h-BN-like GaN with 33.3% In substitution on the cation sublattice, layers constrained to be planar, lattice-matched in plane to wurtzite (0001), biaxially strained by 0%, one SQS supercell (Ga32In16N48) / LDA (remark: not checked against measurements) / lattice constant a 3.268 Å / lattice constant c 5.240 Å
O vacancy near the amorphous HfO2/amorphous Al2O3 interface, interface 2, depth 3.1 Å into a-Al2O3, 3 aluminum neighbors / HSE06 (remark: one site in one model; a metastable level; the defect moves or rebonds away from this site; not converged with the cell's size; a lower structure may be missing; this method missed its lab check) / transition level above valence band of amorphous HfO2 (+2/+1) 4.30 eV / transition level below conduction band of amorphous HfO2 (+2/+1) 1.25 eV / transition level above valence band of amorphous Al2O3 (+2/+1) 4.18 eV / transition level below conduction band of amorphous Al2O3 (+2/+1) 1.26 eV
F-43m SiGe host with antimony incorporated at 3.12% of the germanium lattice positions (7.3×10²⁰ cm⁻³), ordered alloy phase, periodic dopants in the neutral charge state, undoped r2SCAN lattice vectors, spin-orbit effects omitted / r2SCAN (remark: not checked against measurements) / Fermi level above the conduction band edge (undoped host with as many electrons in jellium) 0.234 eV
additional F atom in a-WN, average over simulation cells / r2SCAN on a learned potential's geometries (remark: a learned potential made the glass) / mean hop length along the easiest endless path 1.3 Å
H-passivated Si(001)-(2×1) with rebonded SB step edges, reaction SnH4(g) + H* → SnH3* + H2(g) (exchange with a surface group; the two bonds swap partners) at a surface Si atom that is rebonded to a step, surface cell area 4.73 nm² / r2SCAN+rVV10 (remark: not checked against measurements) / adsorption energy before reaction (negative if bound) -0.25 eV / reaction energy (from the separated reactants to the separated products) -0.47 eV / reaction energy (from the separated reactants to the adsorbed products, before desorption) -0.48 eV / desorption energy of the gaseous product 0.01 eV
homogeneous gas reaction in which MoCl5 and SiH(CH3)3 swap ligands to yield MoHCl4 and SiCl(CH3)3 / ωB97X-D3(BJ) / Mo-H distance (new bond in the first product) 1.64 Å / Mo-H Mayer bond order (new bond in the first product) 0.92 / Hirshfeld charge on the Mo in the first product 0.61 e / Si-Cl distance (new bond in the second product) 2.08 Å / Si-Cl Mayer bond order (new bond in the second product) 1.09 / Hirshfeld charge on the Si in the second product 0.39 e
P21/c ZrO2 co-doped with 12.5% Y and 6.25% Si on the cation sublattice, charge-compensated by vacancies on 3.12% of O sites, relaxed lattice parameters and positions (zero stress), one Zr26Y4Si2O62 SQS, no configurational averaging / LDA (remark: not checked against measurements; the monoclinic phase is strongly distorted) / energy relative to the polar Pca21 phase 4.1 meV per formula unit
SiH2(CH3)2 adsorbed on the Cu(111) surface / r2SCAN+rVV10//rev-vdW-DF2 (remark: the same calculation in rev-vdW-DF2 missed its lab check on binding energies) / harmonic free energy of adsorption at 10 Pa (200 °C) 0.29 eV / harmonic free energy of adsorption at 10 Pa (300 °C) 0.52 eV / harmonic free energy of adsorption at 10 Pa (400 °C) 0.75 eV
SiH2N(CH3)2* dissociation to SiHN(CH3)2* + H* at the (110) surface of tungsten / harmonic transition-state theory on optB88-vdW//rev-vdW-DF2 (remark: the same calculation in rev-vdW-DF2 missed its lab check on barriers) / log10 of the backward rate constant in s⁻¹ (300 °C, per site at unit coverages) 10.5
fcc gold, Vac_Au–Mn_Au complex, in the lowest-energy configuration along its migration path / PBEsol (remark: a rival form or path lies close; this method missed its lab check) / relaxation volume -9.3 Å³
SiH4 adsorbed on a clean amorphous HfO2 surface, undissociated, 0.84 molecules/nm² / r2SCAN+rVV10 (remark: not checked against measurements; one small patch, and a learned potential made the glass; at best metastable, as a reacted form is lower in r2SCAN+rVV10) / adsorption energy (negative if bound) -0.87 eV
O loss from adsorbed MoO2(NH) to give MoO(NH)* and O* on β-Mo2N(001) with Mo/N termination / r2SCAN+rVV10//rev-vdW-DF2 (remark: the same calculation in rev-vdW-DF2 missed its lab check; the saddle has no imaginary mode on a rigid slab) / activation barrier from the adsorbed reactant 0.93 eV
otherwise bare Y2O3(111) slab in the bixbyite structure carrying 9.3 adsorbed HF per nm², surface unit cell of 1.94 nm² / rev-vdW-DF2//r2SCAN+rVV10 (remark: a rebuilt layer, which a real surface needn't reach) / shift of the vacuum level from the unmodified surface (against the potential deep in the slab) -0.33 eV
dissociation step *CH2NH2 → *CH2 + *NH2 on the (10-15) facet of Ru / optB88-vdW//rev-vdW-DF2 (remark: the same calculation in rev-vdW-DF2 missed its lab check) / activation barrier from the adsorbed reactant 1.08 eV
reactant complex of the gas-phase protolysis TiCpCl3 + HCOOH → Ti(HCOO)CpCl2 + HCl, spin multiplicity 1 / ωB97M-V//ωB97X-D3(BJ) (remark: not checked against measurements) / enthalpy at 298 K relative to the separated reactants -30.4 kJ/mol
SiH2I2* on mixed Ru/Si-terminated RuSi(110) (CsCl structure) / detailed balance with unit sticking on optB88-vdW//rev-vdW-DF2 (remark: the same calculation in rev-vdW-DF2 missed its lab check on binding energies) / log10 of the desorption rate constant in s⁻¹ (200 °C) -1.1 / log10 of the desorption rate constant in s⁻¹ (300 °C) 2.1 / log10 of the desorption rate constant in s⁻¹ (400 °C) 4.2